First-principles data

GaAl<sub>4</sub>BN<sub>6</sub> in P3m1, #156 | optB88-vdW (remark: doubtful: it includes the strain energy of another functional's geometry) | formation energy -1.32 eV/atom
Nb<sub>4</sub>N<sub>2</sub>O in P-6m2, #187 | PBEsol | formation energy -1.00 eV/atom
Be<sub>3</sub>Al in P-6m2, #187 | r2SCAN (remark: doubtful: it relaxed to a cell whose proportions differ from the given one's by over 8%) | formation energy 0.35 eV/atom
NiCr<sub>2</sub>S<sub>4</sub> in Fd-3m, #227 | PBEsol (remark: doubtful) | formation energy -0.68 eV/atom